{"formula": "triclinic Ag2TaPO6", "sg": "P-1", "xc": "r2SCAN", "average electron effective mass [m_e]": 0.64}